DFT results

When MgTi2Pt2CuZn2 in P-4m2 is calculated with r2SCAN meta-GGA, the bare Drude plasma energy is 2.75 eV, the lowest principal unscreened plasma frequency is 2.70 eV, the lowest bulk plasmon energy is 14.21 eV, the percentage of solar radiation absorbed by an opaque slab is 48 %, the fraction of daylight transmitted by a 10-nm-thick film is 19 % and the energy width ΔE of the hyperbolic window is 0.00 eV.
When Cu10Si3 in #176 is calculated with r2SCAN meta-GGA, the bare Drude plasma energy is 6.07 eV, the lowest bulk plasmon energy is 15.89 eV, the LSPR quality factor −ε′/ε″ (λ = 633 nm) is 0.20, the percentage of solar radiation absorbed by an opaque slab is 35 %, the fraction of daylight transmitted by a 10-nm-thick film is 22 % and the energy width ΔE of the hyperbolic window is 0.00 eV.
When Sc2Pd2Si3 in #63 is calculated with r2SCAN meta-GGA, the bare Drude plasma energy is 2.63 eV, the lowest principal unscreened plasma frequency is 2.03 eV, the lowest bulk plasmon energy is 17.61 eV, the percentage of solar radiation absorbed by an opaque slab is 48 %, the fraction of daylight transmitted by a 10-nm-thick film is 24 % and the energy width ΔE of the hyperbolic window is 0.00 eV.
We ran r2SCAN meta-GGA on Ni5GeSb in #123 and found that its bare Drude plasma energy is 4.05 eV, its lowest principal unscreened plasma frequency is 3.79 eV, its lowest bulk plasmon energy is 17.52 eV, its LSPR quality factor −ε′/ε″ (λ = 633 nm) is 0.57, its percentage of solar radiation absorbed by an opaque slab is 36 % and its fraction of daylight transmitted by a 10-nm-thick film is 29 %.
We ran r2SCAN meta-GGA on Sc4Ni3Cu2 in #12 and found that its bare Drude plasma energy is 3.78 eV, its lowest principal unscreened plasma frequency is 3.23 eV, its lowest bulk plasmon energy is 12.83 eV, its LSPR quality factor −ε′/ε″ (λ = 633 nm) is 0.07, its percentage of solar radiation absorbed by an opaque slab is 42 % and its fraction of daylight transmitted by a 10-nm-thick film is 30 %.
We ran r2SCAN meta-GGA on La3O2N in #70 and found that its bare Drude plasma energy is 5.26 eV, its lowest principal unscreened plasma frequency is 5.17 eV, its lowest bulk plasmon energy is 2.43 eV, its above-plasmon transparency window width is 0.49 eV, its LSPR quality factor −ε′/ε″ (λ = 633 nm) is 4.0 and its percentage of solar radiation absorbed by an opaque slab is 30 %.
When Ti2RhZn in #123 is calculated with r2SCAN meta-GGA, the bare Drude plasma energy is 4.21 eV, the lowest principal unscreened plasma frequency is 3.29 eV, the lowest bulk plasmon energy is 13.81 eV, the LSPR quality factor −ε′/ε″ (λ = 633 nm) is 0.14, the percentage of solar radiation absorbed by an opaque slab is 43 % and the fraction of daylight transmitted by a 10-nm-thick film is 28 %.
We ran r2SCAN meta-GGA on CuAuIn in #74 and found that its bare Drude plasma energy is 6.69 eV, its lowest principal unscreened plasma frequency is 6.19 eV, its lowest bulk plasmon energy is 11.52 eV, its LSPR quality factor −ε′/ε″ (λ = 633 nm) is 0.69, its percentage of solar radiation absorbed by an opaque slab is 27 % and its fraction of daylight transmitted by a 10-nm-thick film is 23 %.
When BaSc2Pd9 in #166 is calculated with r2SCAN meta-GGA, the bare Drude plasma energy is 2.94 eV, the lowest principal unscreened plasma frequency is 2.16 eV, the lowest bulk plasmon energy is 8.49 eV, the LSPR quality factor −ε′/ε″ (λ = 633 nm) is 0.23, the percentage of solar radiation absorbed by an opaque slab is 40 % and the fraction of daylight transmitted by a 10-nm-thick film is 23 %.
We ran r2SCAN meta-GGA on Ba3Au4Zn7 in #12 and found that its bare Drude plasma energy is 3.60 eV, its lowest principal unscreened plasma frequency is 2.78 eV, its lowest bulk plasmon energy is 9.55 eV, its LSPR quality factor −ε′/ε″ (λ = 633 nm) is 0.52, its percentage of solar radiation absorbed by an opaque slab is 35 % and its fraction of daylight transmitted by a 10-nm-thick film is 29 %.
When TiVAs in #62 is calculated with r2SCAN meta-GGA, the bare Drude plasma energy is 2.66 eV, the lowest principal unscreened plasma frequency is 2.40 eV, the lowest bulk plasmon energy is 20.55 eV, the percentage of solar radiation absorbed by an opaque slab is 42 %, the fraction of daylight transmitted by a 10-nm-thick film is 22 % and the energy width ΔE of the hyperbolic window is 0.00 eV.
We ran r2SCAN meta-GGA on Sr3Ni3Si7 in #38 and found that its bare Drude plasma energy is 3.87 eV, its lowest principal unscreened plasma frequency is 2.04 eV, its lowest bulk plasmon energy is 15.01 eV, its LSPR quality factor −ε′/ε″ (λ = 633 nm) is 0.07, its percentage of solar radiation absorbed by an opaque slab is 43 % and its fraction of daylight transmitted by a 10-nm-thick film is 36 %.
When LiBaCu2P2 in #164 is calculated with r2SCAN meta-GGA, the bare Drude plasma energy is 3.52 eV, the lowest principal unscreened plasma frequency is 2.96 eV, the lowest bulk plasmon energy is 12.77 eV, the percentage of solar radiation absorbed by an opaque slab is 61 %, the fraction of daylight transmitted by a 10-nm-thick film is 57 % and the energy width ΔE of the hyperbolic window is 0.00 eV.
When HfPdZn11 in #12 is calculated with r2SCAN meta-GGA, the bare Drude plasma energy is 5.17 eV, the lowest principal unscreened plasma frequency is 4.59 eV, the lowest bulk plasmon energy is 12.97 eV, the LSPR quality factor −ε′/ε″ (λ = 633 nm) is 0.17, the percentage of solar radiation absorbed by an opaque slab is 35 % and the fraction of daylight transmitted by a 10-nm-thick film is 22 %.
When TaCoGa5 in #123 is calculated with r2SCAN meta-GGA, the bare Drude plasma energy is 4.85 eV, the lowest principal unscreened plasma frequency is 3.18 eV, the lowest bulk plasmon energy is 15.66 eV, the percentage of solar radiation absorbed by an opaque slab is 41 %, the fraction of daylight transmitted by a 10-nm-thick film is 23 % and the energy width ΔE of the hyperbolic window is 0.00 eV.
When SrBiPtO6 in P312 is calculated with r2SCAN meta-GGA, the bare Drude plasma energy is 1.30 eV, the lowest principal unscreened plasma frequency is 0.88 eV, the lowest bulk plasmon energy is 0.87 eV, the above-plasmon transparency window width is 0.07 eV, the percentage of solar radiation absorbed by an opaque slab is 82 % and the fraction of daylight transmitted by a 10-nm-thick film is 83 %.
When Sc6Au2CO in #225 is calculated with r2SCAN meta-GGA, the bare Drude plasma energy is 2.20 eV, the lowest bulk plasmon energy is 12.75 eV, the percentage of solar radiation absorbed by an opaque slab is 56 %, the fraction of daylight transmitted by a 10-nm-thick film is 30 % and the mean ε2 over 800–2500 nm (interband only, no Drude term) is 17.
When LaAg7Zn5 in #44 is calculated with r2SCAN meta-GGA, the bare Drude plasma energy is 5.01 eV, the lowest principal unscreened plasma frequency is 4.87 eV, the lowest bulk plasmon energy is 8.80 eV, the LSPR quality factor −ε′/ε″ (λ = 633 nm) is 1.3, the percentage of solar radiation absorbed by an opaque slab is 25 % and the fraction of daylight transmitted by a 10-nm-thick film is 32 %.
When Ta4Pt2C in Fd-3m is calculated with r2SCAN meta-GGA, the bare Drude plasma energy is 1.79 eV, the lowest bulk plasmon energy is 20.15 eV, the percentage of solar radiation absorbed by an opaque slab is 44 %, the fraction of daylight transmitted by a 10-nm-thick film is 20 % and the mean ε2 over 800–2500 nm (interband only, no Drude term) is 45.
We ran r2SCAN meta-GGA on PdAuIn4 in P4/mmm and found that its bare Drude plasma energy is 7.57 eV, its lowest principal unscreened plasma frequency is 7.41 eV, its lowest bulk plasmon energy is 11.13 eV, its LSPR quality factor −ε′/ε″ (λ = 633 nm) is 0.39, its percentage of solar radiation absorbed by an opaque slab is 24 % and its fraction of daylight transmitted by a 10-nm-thick film is 20 %.
When MoPd12Zn3 in #123 is calculated with r2SCAN meta-GGA, the bare Drude plasma energy is 3.43 eV, the lowest principal unscreened plasma frequency is 2.13 eV, the LSPR quality factor −ε′/ε″ (λ = 633 nm) is 0.54, the percentage of solar radiation absorbed by an opaque slab is 32 %, the fraction of daylight transmitted by a 10-nm-thick film is 20 % and the energy width ΔE of the hyperbolic window is 0.00 eV.
We ran r2SCAN meta-GGA on TaVNiIr in #47 and found that its bare Drude plasma energy is 4.79 eV, its lowest principal unscreened plasma frequency is 4.51 eV, its lowest bulk plasmon energy is 15.74 eV, its percentage of solar radiation absorbed by an opaque slab is 37 %, its fraction of daylight transmitted by a 10-nm-thick film is 15 % and its energy width ΔE of the hyperbolic window is 0.00 eV.
When Y2Rh5AgB2 in #127 is calculated with r2SCAN meta-GGA, the bare Drude plasma energy is 4.12 eV, the lowest principal unscreened plasma frequency is 2.93 eV, the lowest bulk plasmon energy is 12.61 eV, the LSPR quality factor −ε′/ε″ (λ = 633 nm) is 0.21, the percentage of solar radiation absorbed by an opaque slab is 43 % and the fraction of daylight transmitted by a 10-nm-thick film is 26 %.
We ran r2SCAN meta-GGA on Ti2Nb2VB6 in #65 and found that its bare Drude plasma energy is 3.40 eV, its lowest principal unscreened plasma frequency is 2.49 eV, its lowest bulk plasmon energy is 22.27 eV, its percentage of solar radiation absorbed by an opaque slab is 45 %, its fraction of daylight transmitted by a 10-nm-thick film is 27 % and its energy width ΔE of the hyperbolic window is 0.00 eV.
When Y2Pd2Pb in #127 is calculated with r2SCAN meta-GGA, the bare Drude plasma energy is 4.28 eV, the lowest principal unscreened plasma frequency is 3.53 eV, the percentage of solar radiation absorbed by an opaque slab is 42 %, the fraction of daylight transmitted by a 10-nm-thick film is 25 % and the mean ε2 over 800–2500 nm (interband only, no Drude term) is 33.
We ran r2SCAN meta-GGA on Hf2RhGe in P21/m and found that its bare Drude plasma energy is 3.73 eV, its lowest principal unscreened plasma frequency is 3.27 eV, its lowest bulk plasmon energy is 17.57 eV, its percentage of solar radiation absorbed by an opaque slab is 45 %, its fraction of daylight transmitted by a 10-nm-thick film is 27 % and its energy width ΔE of the hyperbolic window is 0.00 eV.
We ran r2SCAN meta-GGA on V2WIr5 in Pbam and found that its bare Drude plasma energy is 4.50 eV, its lowest principal unscreened plasma frequency is 3.85 eV, its LSPR quality factor −ε′/ε″ (λ = 633 nm) is 0.11, its percentage of solar radiation absorbed by an opaque slab is 32 %, its fraction of daylight transmitted by a 10-nm-thick film is 11 % and its energy width ΔE of the hyperbolic window is 0.00 eV.
When PaHSeCl in #160 is calculated with r2SCAN+rVV10, the bare Drude plasma energy is 0.67 eV, the lowest principal unscreened plasma frequency is 0.36 eV, the lowest bulk plasmon energy is 12.14 eV, the percentage of solar radiation absorbed by an opaque slab is 79 %, the fraction of daylight transmitted by a 10-nm-thick film is 84 % and the energy width ΔE of the hyperbolic window is 0.00 eV.
When Sr2PdIn6 in P-3m1 is calculated with r2SCAN meta-GGA, the bare Drude plasma energy is 4.82 eV, the lowest principal unscreened plasma frequency is 4.57 eV, the lowest bulk plasmon energy is 11.10 eV, the LSPR quality factor −ε′/ε″ (λ = 633 nm) is 1.1, the percentage of solar radiation absorbed by an opaque slab is 29 % and the fraction of daylight transmitted by a 10-nm-thick film is 33 %.
We ran r2SCAN meta-GGA on Sc2Pt2CuZn in #72 and found that its bare Drude plasma energy is 4.28 eV, its lowest principal unscreened plasma frequency is 3.62 eV, its lowest bulk plasmon energy is 12.03 eV, its LSPR quality factor −ε′/ε″ (λ = 633 nm) is 0.13, its percentage of solar radiation absorbed by an opaque slab is 39 % and its fraction of daylight transmitted by a 10-nm-thick film is 24 %.
We ran r2SCAN meta-GGA on Sc2FePtC in #123 and found that its bare Drude plasma energy is 4.12 eV, its lowest principal unscreened plasma frequency is 3.59 eV, its lowest bulk plasmon energy is 9.20 eV, its percentage of solar radiation absorbed by an opaque slab is 46 %, its fraction of daylight transmitted by a 10-nm-thick film is 30 % and its energy width ΔE of the hyperbolic window is 0.00 eV.
We ran r2SCAN meta-GGA on AgAu5Al4 in #71 and found that its bare Drude plasma energy is 5.79 eV, its lowest principal unscreened plasma frequency is 5.67 eV, its LSPR quality factor −ε′/ε″ (λ = 633 nm) is 0.49, its percentage of solar radiation absorbed by an opaque slab is 28 %, its fraction of daylight transmitted by a 10-nm-thick film is 20 % and its energy width ΔE of the hyperbolic window is 0.00 eV.